Simulation summary

* Ti₈C₃N (space group R3̄m): r²SCAN density 4.56 g/cc, formation energy ΔE_cp relative to the most competing phases 14 meV atom⁻¹, cohesion energy 6.34 eV per atom, N(E_F) 0.34 per eV per atom
* SrRh3Sb2 (space group C2/m), (201) surface: GGA-PBEsol WF 2.92 eV
* Co₂₁In₂B₆ (space group Fm3̄m): r²SCAN cell volume per atom 10.1 Å^3/atom
* TiTaC₂ (space group P4/mmm): a search for other structures (r²SCAN, from learned potentials' guesses) energy above this phase of the most stable alternative polymorph from a structure search -2 meV atom⁻¹
* tetratin triphosphide (Sn₄P₃) (space group R3̄m), (0001) surface: GGA-PBEsol surface energy γ 0.43 J/m2
* CsBC₂F₈ (space group P2₁/m): r²SCAN magnetic moment 0.00 Bohr magnetons per atom
* K₂Cu₂Te₅ (space group Cmcm): r²SCAN+rVV10 compression modulus 29 GPa
* LiSnTe₂ (space group C2/c): r²SCAN magnetic moment 0.00 Bohr magnetons per atom